We ran r2SCAN on trigonal MgTlO6Br (space group P-31m) and found that its ρ is 5.884 g/cm3, its average nearest-neighbor distance is 2.032 Å, its lattice constant a is 5.326 Å and its lattice parameter c is 9.294 Å.